Calculated properties

At the r2SCAN with HSE06's shift level, amorphous Al46Si39Hf15 oxide (remark: a learned potential made the glass) shows a calculated E_g (Tauc) of 6.15 eV and a n at 633 nm of 1.652.
At the r2SCAN with HSE06's shift level, a-Se-Te-Ge (27 at.% Te and 25 at.% Ge, balance Se) (remark: a learned potential made the glass) shows a n at 1550 nm of 2.830.
At the DFT (r2SCAN) level, a-Se-Ga-Ge (22 at.% Ga and 15 at.% Ge, balance Se) (remark: a learned potential made the glass) shows a DC dielectric constant of 10.3.
At the hybrid DFT (HSE06) level, a-Se-Te-Sb-Si (25.8 at.% Te, 24 at.% Sb and 16 at.% Si, balance Se) (remark: a learned potential made the glass) shows a calculated bandgap energy with band tails omitted of 1.96 eV.
According to DFT (r2SCAN), a-Se-In-Si (20 at.% In and 16 at.% Si, balance Se) (remark: a learned potential made the glass) has a DC dielectric constant of 10.3.
At the DFT (r2SCAN) level, a-AlLaON (33 at.% Al, 12.2 at.% La, 29.1 at.% O and 25.8 at.% N) (remark: a learned potential made the glass) shows a DC dielectric constant of 14.9.
At the r2SCAN+rVV10 level, amorphous tantalum yttrium hafnium oxide (Y/(Ta+Y+Hf) = 0.3, Hf/(Ta+Y+Hf) = 0.23) (remark: a learned potential made the glass) shows a density ρ of 7.672 g/cm3, a modulus of elasticity of 113 GPa, a ⟨CN_cation⟩ of 6.31, a mean bond length of 2.119 angstrom and a formation energy E_f of -3.45 eV atom⁻¹.
At the r2SCAN with HSE06's shift level, a-SiBON (27.2 at.% Si, 11.1 at.% B, 43.2 at.% O and 18.5 at.% N) (remark: a learned potential made the glass) shows a calculated E_g (Tauc) of 5.25 eV and a n at 633 nm of 1.617.
At the r2SCAN with HSE06's shift level, amorphous In49Si25Sn19Ga7 oxide (remark: a learned potential made the glass) shows a calculated E_g (Tauc) of 2.89 eV and a n at 633 nm of 1.925.
According to r2SCAN+rVV10, amorphous Ga71Sn29 oxide (remark: a learned potential made the glass) has a density ρ of 5.693 g/cm3, a modulus of elasticity of 123 GPa, a ⟨CN_cation⟩ of 4.98, a mean bond length of 1.954 angstrom and a formation energy E_f of -1.91 eV atom⁻¹.
At the r2SCAN+rVV10 level, amorphous Ta55Si38Al7 oxide (remark: a learned potential made the glass) shows a density ρ of 5.221 g/cm3, a modulus of elasticity of 74.7 GPa, a ⟨CN_cation⟩ of 4.79, a mean bond length of 1.826 angstrom and a formation energy E_f of -2.98 eV atom⁻¹.
At the r2SCAN with HSE06's shift level, a-S-Sb (43 at.% Sb, balance S) (remark: a learned potential made the glass) shows a n at 1550 nm of 2.933.